Computed values

With SOGGA, we obtain for BaLaTe2 (R-3m, rhombohedral) (+2% biaxial strain parallel to (0001), zero out-of-plane strain) a DOS within ~0.2 eV of EF of 0.502 states/eV per atom, a mean Fermi velocity ⟨vF⟩ of 5.321 10⁵ m/s, a strain energy of 8.425 meV atom⁻¹ and an average in-plane stress (tensile positive) of 1.820 GPa.

With HSE06, we obtain for SrZnHgAl2 (Cmcm) a DOS within ~0.4 eV of EF of 0.315 states/eV per atom, a highest Γ-point phonon frequency of the simulation cell of 253.8 1/cm and a SrZn2Al2–SrHg2Al2 mixing energy (I4/mmm endmembers as reference) of -10.89 meV atom⁻¹.

Calculations on LiTlHfF6 (P312, trigonal) with PBEsol yield a ΔHf of -3.15 eV/atom.

With LDA, we obtain for TiPdGe (P63/mmc) a calculated energy band gap of 0.00 eV.

With PET-OMAD-S (machine-learned potential), we obtain for rocksalt HfC (+3% biaxial strain parallel to (111), zero out-of-plane strain) (remark: without LO-TO splitting) a highest optical phonon frequency at Γ of 358 1/cm.

With PBEsol, we obtain for AgInGeTe2S2 (C2) an average electron effective mass of 0.43 m_e.

Calculations on NaSrAlH6 (F-43m, cubic) with PET-MAD-S 1.6 (machine-learned potential) yield a mean atomic volume of 11.3 Å^3/atom.

With PBEsol, we obtain for LaNiZnSi (R3m) (on the lattice of LaNiZnAl) an intrinsic resistivity at 300 K of 68.5 μΩ-cm.